Task: estimate the DFT-HSE06 result for an Al vacancy near the interface of pseudomorphic Al0.5Ga0.5N on GaN(0001) (3.5 Å into the Al0.5Ga0.5N from interface 2, the N face, (000-1), of GaN against Al0.5Ga0.5N, at a site bonded to 4 N) (remark: one site in one model; this method missed its lab check).
Answer: energy of the 0/-1 transition level relative to the valence-band edge of GaN 1.25 eV, trap depth below the GaN conduction band edge, 0/-1 transition 1.96 eV, energy of the 0/-1 transition level relative to the valence-band edge of Al$_{0.5}$Ga$_{0.5}$N 1.67 eV, trap depth below the Al$_{0.5}$Ga$_{0.5}$N conduction band edge, 0/-1 transition 2.48 eV, energy of the -1/-2 transition level relative to the valence-band edge of GaN 1.70 eV and trap depth below the GaN conduction band edge, -1/-2 transition 1.51 eV

Task: estimate the DFT-HSE06 result for a Ga-site vacancy close to the HfO$_{2}$/GaN(0001) interface (1.6 Å inside GaN from its N-polar (000$\bar{1}$) interface with HfO$_{2}$ (interface 2), bonded to 4 N) (remark: one site in one model; the defect moves or rebonds away from this site; includes a wider rearrangement of the stack; not converged with the cell's size; this method missed its lab check).
Answer: energy of the +4/+2 transition level relative to the valence-band edge of GaN 1.09 eV, trap depth below the GaN conduction band edge, +4/+2 transition 2.12 eV, (+4/+2) charge transition level above the VBM of amorphous HfO$_{2}$ 1.76 eV and conduction band minimum of amorphous HfO$_{2}$ minus the (+4/+2) charge transition level 3.79 eV